When Zr3Pd2CuZn3 (space group P-62m) is calculated with r2SCAN, the electrons per atom (filled shells, Zn 3d) is 9.9 and the band centre from the Fermi level (filled shells, Zn 3d) is -7.22 eV.

When BaNiF6 (space group R-3m) is calculated with r²SCAN+U shifted to the HSE06 gap, the refractive index at long wavelengths is 1.72, the electronic permittivity is 2.97, the refractive index at 589 nm is 1.77, the birefringence at long wavelengths is 0.030, the birefringence at 589 nm is 0.032 and the Abbe number is 23.

When LaCu₄Ag₈ (space group No. 139) is calculated with r2SCAN, the nearest neighbours (Cu–Cu) is 2.58 Å, the nearest neighbours (Cu–Ag) is 2.66 Å, the nearest neighbours (Ag–Ag) is 2.78 Å and the nearest neighbours (La–Ag) is 3.23 Å.

When Rb₃LaEr₂Te₆ (space group No. 12) is calculated with r²SCAN+rVV10 (remark: 4f levels left out), the energy above hull is 6 meV/atom and the density is 5.52 g/cm³.

We ran r2SCAN on Sc₆CO₂N₃ (space group No. 12) and found that its formation energy is -2.40 eV/atom.

We ran r2SCAN on CaMg2In5 (space group I4/mmm) and found that its quadrupole coupling size (Mg) is 0.273 MHz and its highest NQR line (Mg) is 0.082 MHz.

When K2MnCr2S6 (space group C2/m) is calculated with r2SCAN, the calculated least direct gap is 1.12 eV.

We ran r²SCAN+rVV10 on TbNpPo₄ (space group No. 44) and found that its plasma frequency is 3.19 eV, its rms Fermi velocity is 5.96 ×10⁵ m/s, its resistivity times mean free path is 36.5 ×10⁻¹⁶ Ω m², its lowest plasma frequency is 1.25 eV, its highest plasma frequency is 5.01 eV and its resistivity times mean free path along best axis is 19.2 ×10⁻¹⁶ Ω m².

We ran r2SCAN on CrNiAs (space group No. 62) and found that its electrons per atom (filled shells, Cr 3d) is 5.1, its band centre from the Fermi level (filled shells, Cr 3d) is -2.08 eV, its electrons per atom (filled shells, Ni 3d) is 8.9, its band centre from the Fermi level (filled shells, Ni 3d) is -2.20 eV, its electrons per atom (filled shells, As 4s) is 1.6 and its band centre from the Fermi level (filled shells, As 4s) is -12.64 eV.

When Zr₂S₃ (space group No. 163) is calculated with r2SCAN, the states at the Fermi level is 0.41 per eV per atom.

We ran r²SCAN+rVV10 on La6SeBr8 (space group R-3) and found that its mean Bader charge (La) is 1.46 e, its mean Bader charge (Se) is -1.78 e and its mean Bader charge (Br) is -0.87 e.

We ran r2SCAN on ScFe₂RuC (space group No. 123) and found that its field gradient Vzz (Ru) is -10.6 ×10²¹ V/m², its field gradient's asymmetry (Ru) is 0.00, its quadrupole coupling size (Ru) is 118 MHz, its highest NQR line (Ru) is 35.4 MHz, its field gradient Vzz (C) is -0.40 ×10²¹ V/m² and its field gradient's asymmetry (C) is 0.00.

We ran r²SCAN+rVV10 on Ba₂IrS (space group No. 11) and found that its unscreened plasma energy of free electrons is 1.68 eV, its least unscreened plasma energy over polarisations is 0.45 eV, its lowest plasmon is 11.27 eV, its sunlight absorbed by an opaque piece is 68 %, its daylight through a 10 nm film is 48 % and its width of hyperbolic range is 0.45 eV.

When LiAl(CN₂)₂ (space group No. 60) is calculated with r2SCAN, the electrons per atom (filled shells, Al 3p) is 1.0, the band centre from the valence band top (filled shells, Al 3p) is -6.05 eV, the electrons per atom (filled shells, C 2p) is 1.9, the band centre from the valence band top (filled shells, C 2p) is -5.03 eV, the electrons per atom (filled shells, N 2p) is 4.1 and the band centre from the valence band top (filled shells, N 2p) is -3.74 eV.

When rock-salt calcium telluride (space group No. 225) is calculated with r²SCAN + SOC, the valence split off energy is 0.88 eV, the valence spin splitting is 0.00 meV, the valence spin splitting coefficient α is 0.00 eV Å, the conduction spin splitting is 0.00 meV and the conduction spin splitting coefficient α is 0.00 eV Å.

When Ag2(NO3)Br (space group Pnma) is calculated with r2SCAN, the density is 5.34 g/cm³. In experiments on it, the density is 5.2 g/cm³ (single crystal).